Compound & Symmetry & System & Theory & E$_{form}$ [eV/atom] \\
\hline
tetragonal Nb$_{54}$F & No. 115 & no spin & r2SCAN & -0.03 \\
MgZn3Se4 & I-42m & - & r2SCAN+rVV10 & -0.97 \\